gaseous TeF4, name: tellurium tetrafluoride by B2GP-PLYP-D3(BJ)//ωB97X-D3(BJ) => adiabatic electron affinity 2.09 eV
gaseous GeH2(OMe)2, name: dimethoxygermane by r2SCAN-D4//ωB97X-D3(BJ) (remark: not checked against measurements; the ion is at best metastable) => adiabatic electron affinity -0.21 eV, anion vertical detachment energy 1.71 eV